Calculated properties

Within RPBE, a periodically ordered alloy containing 1 Sn_Ga per 8 Ga lattice sites in GaAs (space group F$\bar{4}$3m) (Ga$_7$SnAs$_8$ (F$\bar{4}$3m), uncharged cell) is found to have a mean lattice constant a (of the host's cell) of 5.908 Å.
Within GGA-PBEsol, a periodically ordered alloy containing 1 Bi_N per 8 N lattice sites in AlN (space group P6$_3$mc) (WZ structure, P3m1 Al$_8$N$_7$Bi cell, charge state q = 0) is found to have a mean lattice constant a (of the host's cell) of 3.275 Å and a mean lattice constant c (of the host's cell) of 5.275 Å.
A periodically ordered alloy containing 1 Y_Cu per 16 Cu lattice sites in Cu (space group Fm$\bar{3}$m) (neutral Cu$_{15}$Y cell, space group Im-3m) was studied in r²SCAN, where its mean lattice constant a (of the host's cell) equals 3.683 Å.
A periodically ordered alloy containing 1 O_N per 8 N lattice sites in TiN (space group Fm$\bar{3}$m) (neutral Ti8N7O cell of symmetry Fm-3m) was studied in GGA-PBEsol, where its mean lattice constant a (of the host's cell) equals 4.212 Å.
Within r²SCAN, an ordered alloy with Ag on 1 of 16 Ru sites in Ru (space group P63/mmc) (neutral Ru15Ag cell of symmetry P-6m2) is found to have a mean lattice constant a (of the host's cell) of 2.714 Å and a mean lattice constant c (of the host's cell) of 4.290 Å.
A periodically ordered alloy containing 1 Sb_Mo per 16 Mo lattice sites in Mo (space group Im$\bar{3}$m) (charge-neutral Mo$_{15}$Sb cell with Pm-3m symmetry) was studied in RPBE, where its mean lattice constant a (of the host's cell) equals 3.193 Å.